First-principles data

1. La<sub>6</sub>ScZn<sub>2</sub> [C2/m, No. 12]: r2SCAN elastic constant (C46) -0.3 GPa
2. Ti<sub>3</sub>PtC<sub>2</sub> [P6<sub>3</sub>/mmc, No. 194]: r2SCAN states at the Fermi level per eV per atom of its element (Ti 3d) 0.74, states at the Fermi level per eV per atom of its element (Pt 5d) 0.32, states at the Fermi level per eV per atom of its element (C 2p) 0.099
3. FrAuSe<sub>2</sub> [P4/mbm, No. 127]: r2SCAN+rVV10 mean Bader charge (Fr) 0.80 e, mean Bader charge (Au) 0.11 e, mean Bader charge (Se) -0.45 e
4. Gd<sub>2</sub>SnS<sub>5</sub> [Pbam, No. 55]: r2SCAN bulk modulus 82 GPa